crystal & system & method & result \\
\hline
Ru(EtCp)(dmpd) adsorbed on Ru(0001) precovered with 7.5 CO per nm² & 1.59 nm² cell, dmpd: 2,4-dimethylpentadienyl & rev-vdW-DF2 & minimum bond length from adsorbed-species carbon to surface ruthenium 2.22 Å; minimum bond length from adsorbed-species hydrogen to surface ruthenium 1.98 Å; longest Ru-C bond length in the adsorbate 2.33 Å; longest C-C bond length in the adsorbate 1.53 Å \\
HCHO adsorbed on the Al/Ru termination of RuAl(110) & - & rev-vdW-DF2 & minimum bond length from adsorbed-species carbon to surface ruthenium 2.14 Å; minimum bond length from adsorbed-species hydrogen to surface ruthenium 1.80 Å; minimum bond length from adsorbed-species oxygen to surface aluminum 1.90 Å; minimum bond length from adsorbed-species oxygen to surface ruthenium 2.26 Å; longest C-H bond length in the adsorbate 1.23 Å; length of the C–O bond in the adsorbed state 1.38 Å \\